Simulation summary

formula & symmetry & functional & calculated energy band gap [eV] \\
\hline
monoclinic zinc manganese tantalum oxide (Zn$_{2}$MnTa$_{2}$O$_{8}$) & C2/c & r2SCAN+U & 3.24 \\